Computed values

[rev-vdW-DF2] the reaction SiH* → H* + Si* on Rh(100) (remark: the saddle is mainly another motion than the bond's breaking): Si-H bond length in the transition state (breaking bond) = 1.56 Å, abs(ν_imag) at the TS, rigid slab = 687 cm⁻¹, Bader charge on the adsorbate in the transition state (net) = 0.69 e, zero-point vibrational energy correction to the forward reaction barrier = -0.05 eV